Calculated properties

Ti3Co4Ge4 [Immm] / PBEsol / density of electronic states g(E) within roughly 0.4 eV on either side of the Fermi level 0.769 states/eV per atom
KNaZnO2 [C2/c], (001) surface, 8.9 Å film / PBEsol / surface energy σ 0.48 J/m^2
β1-Cu3Al [Fm-3m], chromium at the aluminum position (CrAl), 1 in 8 / WC / density of electronic states g(E) within roughly 0.4 eV on either side of the Fermi level 0.279 states/eV per atom / spin polarization P close to the Fermi level -0.83 % / total spin magnetic moment of the cell 3.923 μB / largest local spin magnetic moment μ_spin 3.520 μB
Sc4Al3N7 [R3m] / DSH / calculated width of the largest electronic gap close to EF 1.661 eV / calculated ε(lowest unoccupied) − ε(highest occupied) 1.661 eV
NbW4Mo5 [P4/mmm], (110) face, 8.9 Å film / HSEsol (remark: doubtful: it includes the strain energy of another functional's geometry) / surface energy σ 3.61 J/m^2
Fe4MnSi7 [C2/m], far pair / HSE06 (remark: doubtful: it includes the strain energy of another functional's geometry) / energy change ΔE on forming the pair from isolated defects 0.464 eV
InGa2AlAs4 [C2] / HSE06 / ρ 4.983 g cm⁻³ / mean nearest-neighbour distance 2.483 angstrom / mean interatomic distance between indium and its 4 nearest neighbouring atoms 2.620 angstrom / mean interatomic distance between gallium and its 4 nearest neighbouring atoms 2.467 angstrom
Pd6CuZn2 [Fmmm] / HSE06 (remark: doubtful: it includes the strain energy of another functional's geometry) / E_form -0.46 eV/atom
Sr4GaSi3 [Pmm2], aluminum at the silicon position (AlSi) (site 1 of 3), 1 in 12 / SG4 (remark: doubtful: it includes the strain energy of another functional's geometry) / energy of substitution 0.62 eV
HfZr2TiN4 [P3m1], (11-20) surface, 7.7 Å film / rev-vdW-DF2 / density of electronic states g(E) within roughly 0.2 eV on either side of the Fermi level 0.520 states/eV per atom
YCu4AlGa [I-4m2] / PBEsol (remark: doubtful) / real refractive index (589 nm) 3.342 / k (589 nm) 3.328
Y4GaTeSe2 [P2/m], neutral selenium vacancy (VSe) (site 2 of 2), 32-atom cell, from the pure elements / SevenNet-l3i5 (machine-learned potential) / E_form 3.99 eV
ScZr2As [Cmcm], antimony at the arsenic position (SbAs), 1 in 6 / r2SCAN / density of electronic states g(E) within roughly 0.4 eV on either side of the Fermi level 0.813 states/eV per atom
MgZnGeSi2O8 [Cm] / r2SCAN / ρ 4.167 g cm⁻³ / mean nearest-neighbour distance 1.710 angstrom / cell parameter a 12.34 angstrom / b 2.945 angstrom / c lattice constant 9.394 angstrom / conventional-cell β 126.0 deg
Ca2MgRuO6 [C2/m], neutral Mg-on-Ru antisite, 40-atom cell / HSE06 (remark: doubtful: the average over energy may be far from the value at the Fermi level itself, and can even change the other way) / density of electronic states g(E) within roughly 0.4 eV on either side of the Fermi level 0.078 states/eV per atom / spin polarization P close to the Fermi level 95.85 %
Ag2Cu3Al, (001)-oriented film, about 13 Å thick (on the ordered crystal's own axes), with Ni for the outermost Ag / PBEsol / mean nearest-neighbour distance 2.475 angstrom / thickness excluding van der Waals radii 10.49 angstrom / nearest-neighbor distance between a substituted site and the rest of the film 2.368 angstrom
Sc2GeSe4 [R3m], arsenic at the selenium position (AsSe) (site 1 of 4), 1 in 16 / rVV10 / density of electronic states g(E) within roughly 0.4 eV on either side of the Fermi level 0.265 states/eV per atom
PtCuAl6 [P4/mmm] / revTPSS / density of electronic states g(E) within roughly 0.4 eV on either side of the Fermi level 0.356 states/eV per atom
TiNiCuZn [F-43m], Fe substituting for Cu, 1 in 8 / r2SCAN / cell parameter a 5.863 angstrom / mean distance between the dopant and its 8 nearest neighbours 2.505 angstrom / relative change in volume per atom -0.630 %
SrAgCuGe2 [I-4m2] / optB88-vdW / density of electronic states g(E) within roughly 0.4 eV on either side of the Fermi level 0.330 states/eV per atom
Ba3Nb4O12 [Im-3m] / LDA (remark: doubtful: the k-mesh, or the interpolation on it, may be too coarse) / density of electronic states g(E) within roughly 0.4 eV on either side of the Fermi level 0.171 states/eV per atom
TaNi3Al2 [P4/mmm] / PBEsol (remark: doubtful: the average over energy may be far from the value at the Fermi level itself, and can even change the other way) / density of electronic states g(E) within roughly 0.4 eV on either side of the Fermi level 0.656 states/eV per atom
Ti3Pd5 [P4/mmm], chromium at the titanium position (CrTi) (next to 10 Pd and 4 Ti), 1 in 12 / PBEsol (remark: doubtful) / total spin magnetic moment of the cell 2.347 μB
CsLiPbSe2 [C2/m] / PBEsol+D3 / orientationally averaged effective hole mass (harmonic average) 1.525 mₑ